Calculations on B6 O1 (R-3m) with HSE06+D3 yield a calculated bandgap of 2.9 eV. In experiments on Sb5O7I (P21/c), the optical gap is 3.3 eV (2MC, single crystal, 298 K, optical absorption edge). With r²SCANh, we obtain for α-Sb5O7I (on the r2SCAN+rVV10 structure) a calculated bandgap of 3.6 eV.